First-principles data

Task: estimate the DFT-r2SCAN result for a Sr substitutional on Tm (SrTm) in TmH3 (thulium(III) hydride) (space group P63/mmc, hexagonal) (1 out of 6).
Answer: spin polarization near the Fermi level -29.91 %, net spin magnetic moment per cell 9.213 μB and maximum local spin moment 1.835 μB

Task: estimate the DFT-r2SCAN result for MoW2Al3O12 (space group C2/m) (remark: doubtful: the cells may differ in a second way, such as a distortion that only some of them made, so their differences needn't come from the stated change).
Answer: density of states N(E) averaged over approximately EF ± 0.4 eV 0.175 states/eV per atom

Q: What does TM give for the (100) surface plane of CsSnSe3 (space group P-1, triclinic) (17.7 Å thick film)?
A: The E_vac − E_VBM is 5.15 eV.

Task: estimate the DFT-HSE06 result for a Zr substitutional on Mo (ZrMo) (site 1 of 2) in MoN (molybdenum mononitride) (space group P63/mmc, hexagonal) (1 out of 36) (remark: doubtful).
Answer: substitution energy E_sub -2.38 eV

Task: estimate the DFT-r2SCAN result for the (110) surface plane of TiNbMnRu (space group P4mm, tetragonal) (10.7 Å thick film).
Answer: surface energy per unit area 2.85 J m⁻²

Q: What does HSEsol+SOC give for Sc8Ni6InSn (space group P2/m, monoclinic)?
A: The volume is 16.8 Å^3/atom.

Q: What does rVV10 give for a Nb substitutional on Sb (NbSb) (site 2 of 2) in hexagonal GST147 (space group P-3m1, trigonal) (1 out of 16)?
A: The substitution energy E_sub is 0.36 eV.

Q: What does DFT-HSE06 give for the (100) surface of Ag2InGaTe4 (space group I-42m) (15.7 Å film)?
A: The surface energy per unit area is 0.45 J m⁻².

Q: What does optB86b-vdW give for a Cd substitutional on Al (CdAl) in Ta4AlC3 MAX phase (25% Cd-doped)?
A: The density of states N(E) averaged over approximately EF ± 0.4 eV is 0.291 states/eV per atom.

Q: What does DFT-HSE06 give for the (311) surface plane of Cu3Au-type CrPt3 (7.0 Å thick film) (remark: doubtful: it includes the strain energy of another functional's geometry)?
A: The surface energy per unit area is 2.06 J m⁻².

Q: What does HSE06+D3(BJ) give for a S substitutional on Te (STe) in Sb2Se2Te (space group R-3m, rhombohedral) (1 out of 7)?
A: The calculated largest Eg near the Fermi energy is 0.692 eV and the calculated HOMO-LUMO gap is 0.692 eV.

Task: estimate the DFT-r2SCAN result for YScGa (space group Pnma).
Answer: density of states N(E) averaged over approximately EF ± 0.4 eV 0.904 states/eV per atom

Q: What does HISS give for the (11-20) surface plane of hexagonal cesium trichlorovanadate(II) (10.8 Å thick film) (remark: not the ground state)?
A: The calculated electronic band gap is 3.80 eV.

Task: estimate the rev-vdW-DF2 result for ThNI (thorium nitride iodide) (space group P4/nmm, tetragonal) (remark: doubtful).
Answer: hole effective mass (harmonic mean over directions) 0.544 mₑ

Q: What does HISS give for a Bi substitutional on Se (BiSe) (site 2 of 3) in Ta2PdSe6 (space group C2/m, monoclinic) (1 out of 18)?
A: The density of states N(E) averaged over approximately EF ± 0.4 eV is 0.171 states/eV per atom.

Task: estimate the DFT-HSE06 result for the (11-20) surface plane of Zr4AuGaN2 (space group P-6m2, hexagonal) (4.9 Å thick film) (remark: doubtful: it includes the strain energy of another functional's geometry).
Answer: surface energy per unit area 1.79 J m⁻²

Q: What does DFT-PBEsol give for the (010) surface plane of K2HSBr (space group P21/m, monoclinic) (14.4 Å thick film)?
A: The E_vac − E_VBM is 4.87 eV.

Q: What does DFT (LDA) give for the (100) surface of CdHg2ZnS4 (space group I-42m) (14.3 Å film)?
A: The E_vac − E_VBM is 6.22 eV.

Q: What does DFT-r2SCAN give for a Pb substitutional on Sb (PbSb) in Cu4InSb (space group F-43m, cubic) (1 out of 4) (remark: doubtful: the k-mesh, or the interpolation on it, may be too coarse)?
A: The average bond length at the dopant site (16 nearest neighbors) is 3.038 Å.

Task: estimate the r2SCAN+rVV10 result for the (110) surface plane of CsCl-type iron monosilicide (17.4 Å thick film).
Answer: density of states N(E) averaged over approximately EF ± 0.2 eV 0.238 states/eV per atom

Q: What does DFT-PBEsol give for Co6PdPtNi (space group Cm, monoclinic)?
A: The volume is 11.5 Å^3/atom.

Task: estimate the SevenNet-0 (machine-learned potential) result for CaBi2F8 (space group I4/mmm, tetragonal).
Answer: Voigt–Reuss–Hill shear modulus 24.89 GPa, isotropic Young's modulus in the Voigt–Reuss–Hill (VRH) scheme 66.64 GPa, C11 113.4 GPa, C12 66.47 GPa, C13 38.80 GPa and C33 108.1 GPa

Task: estimate the r2SCAN+SOC result for Sr2ZrMnO6 (space group Fm-3m, cubic) (remark: not the ground state).
Answer: total magnetic moment per atom 0.30 μB/atom

Q: What does rev-vdW-DF2 give for the (110) surface plane of CaZn (space group Pm-3m, cubic) (20.4 Å thick film)?
A: The WF is 3.23 eV.

Task: estimate the GAM result for a Pt substitutional on Au (PtAu) in Pd3Au2In3 (space group P63/mcm, hexagonal) (1 out of 8) (remark: doubtful: this method may have relaxed the cell to another structure than the given one).
Answer: density of states N(E) averaged over approximately EF ± 0.4 eV 0.381 states/eV per atom

Task: estimate the PET-OMAD-S+D3(BJ) (machine-learned potential) result for ZrPtSSe3 (space group Pm).
Answer: E_form -0.84 eV/atom

Q: What does HISS give for a two-dimensional (2D) nanosheet of GeAs2Te4 (space group R-3m, rhombohedral) (1-layer slab)?
A: The electron effective mass is 0.07 mₑ.

Task: estimate the PET-OMat-S (machine-learned potential) result for the neutral Ga vacancy (VGa) in Ti2Pd2InGa (space group P-6m2, hexagonal) (36-atom cell, μi = μi(pure element)).
Answer: defect formation enthalpy ΔHf 1.19 eV

Task: estimate the HISS result for a neutral Ge antisite on the Sn site (GeSn) (next to 4 Ge) in Sn2Si5C2Ge5 (space group P1, triclinic) (28-atom host supercell).
Answer: density of states N(E) averaged over approximately EF ± 0.4 eV 0.066 states/eV per atom

Task: estimate the DFT-r2SCAN result for Mn substituting for Ru in MgRuAs (space group P4/nmm) (1 in 8).
Answer: density of states N(E) averaged over approximately EF ± 0.4 eV 0.441 states/eV per atom, spin polarization near the Fermi level 5.30 %, net spin magnetic moment per cell 2.712 μB and maximum local spin moment 3.323 μB

Task: estimate the DFT-HSE06 result for Fe substituting for W (next to 4 V and 4 W) in NbVW2 (space group F-43m) (12.5% Fe).
Answer: density of states N(E) averaged over approximately EF ± 0.4 eV 0.547 states/eV per atom

Q: What does MS1 give for Lu substituting for Ti in anatase TiO2 (space group I41/amd) (1 in 10)?
A: The net spin magnetic moment per cell is 1 μB and the maximum local spin moment is 0.133 μB.